{"formula": "densified SiO2 glass", "case": "one Kr atom, at the migration bottleneck of one glass model, inside a ring with 7 Si and 7 O members, centred 1.91 Å from the nearest atom before gas insertion, tightest contact 2.63 Å from guest Kr to host O", "xc": "r2SCAN on r2SCAN+rVV10 geometries", "remark": "not checked against measurements; the glass is a bond-switching model", "permeation energy barrier ΔE_perm (top of the easiest pathway through the glass, with the free gas as zero) [eV]": 3.44, "overall diffusion barrier along the optimal minimum-energy path (MEP) through the glass, referenced to the lowest-energy site [eV]": 2.88}